At the optB88-vdW//r2SCAN+rVV10 level, pentakis(dimethylamido)tantalum adsorbed on a full inhibitor layer of bis(dimethylamino)dimethylsilane (bound by SiMe2(NMe2)2 → SiC6H17N2* + ½ H2; 1.9 per nm²) on clean Ru(0001) surface (1.57 nm² supercell) (remark: not checked against measurements) shows a molecular adsorption energy (negative if bound) of -0.92 eV.

According to rev-vdW-DF2//r2SCAN+rVV10, bis(cyclopentadienyl)dimethylhafnium adsorbed on methylated a-SiO2 slab modeling SiOCH, bearing 2.8 Si-CH3 groups and 1.4 OH groups per nm² (1.45 nm² supercell) (remark: not checked against measurements; one patch of a glass that a learned potential made; the slab may have a lower form) has a molecular adsorption energy (negative if bound) of -0.67 eV.

At the rev-vdW-DF2//r2SCAN+rVV10 level, Mo(CO)6 adsorbed on a full inhibitor layer of trichloro(propyl)silane (bound by Si(nPr)Cl3 + H* → SiC3H7Cl2* + HCl; 2.6 per nm²) on amorphous Si3N4 with 4.3 NH2 and 4.3 NH per nm² (1.16 nm² cell) (remark: not checked against measurements; one patch of a glass that a learned potential made; the slab has a lower form) shows a molecular adsorption energy (negative if bound) of -0.53 eV.

According to r2SCAN+rVV10, MoO2Cl2 adsorbed on a full inhibitor layer of acetic acid (bound by AcOH → C2H3O2* + ½ H2; 7.4 per nm²) on clean W(110) surface (1.48 nm² supercell) (remark: not checked against measurements; the adsorbed precursor is ionized, so this holds only at about one per cell) has a molecular adsorption energy (negative if bound) of -0.83 eV.